crystal; symmetry; theory; λ × mean-squared phonon energy from r2SCAN (SOC correction included, if any) [meV²]; ω_log (r2SCAN, with any SOC correction) [meV]
HfZrTc2; Fm-3m; Eliashberg theory (on r2SCAN's linear response, with PBEsol's spin-orbit correction); 144; 17.6
HfTh₂B₆C₃; P6/mmm, hexagonal; Eliashberg theory (on r2SCAN's linear response, with PBEsol's spin-orbit correction); 993; 28.0